First-principles data

BaAsF(001) slab in Cmcm, orthorhombic, film 10.7 angstroms in thickness | MS-PBEl (remark: doubtful) | E_vac − EF: 2.63 eV
Nb3V3Pt2(10-10) slab in R32, rhombohedral, film 6.1 angstroms in thickness | hybrid DFT (HSE06) | E_vac − EF: 4.01 eV
HfTi3C2As2(11-20) slab in P3m1, trigonal, film 4.8 angstroms in thickness | r²SCAN+SOC | E_vac − EF: 4.04 eV
CaCu3(11-20) slab in R-3m, rhombohedral, film 4.1 angstroms in thickness | DFT (PBEsol) | E_vac − EF: 4.01 eV
Y3AsS2(11-20) slab in P-3m1, trigonal, film 9.8 angstroms in thickness | DFT-LDA | E_vac − EF: 3.25 eV
GaP(0001) slab in R-3m, rhombohedral, film 19.1 angstroms in thickness | DFT (PBEsol) | E_vac − EF: 4.63 eV; vs measured: GaP (F-43m): work function 4.8 eV
ZrTi2C3(110) slab in I4/mmm, tetragonal, film 8.9 angstroms in thickness | HSEsol | E_vac − EF: 4.31 eV
LaRuCoB2(100) slab in I-4m2, tetragonal, film 5.6 angstroms in thickness | DFT (r2SCAN) | E_vac − EF: 3.98 eV
Hf2TaSe4Te2 in C2/m, sheet, 2 layers | DFT (r2SCAN) | E_vac − EF: 4.83 eV
CrWN2(11-20) slab in R3m, rhombohedral, film 7.1 angstroms in thickness | HISS (remark: not the ground state; doubtful: this k-mesh is coarse for a metal) | E_vac − EF: 4.26 eV
LaTa2Fe3(110) slab in P4/mmm, tetragonal, film 10.7 angstroms in thickness | DFT (r2SCAN) | E_vac − EF: 3.47 eV
SrLaCoH6(110) slab in F-43m, cubic, film 7.7 angstroms in thickness | DFT (PBEsol) | E_vac − EF: 2.85 eV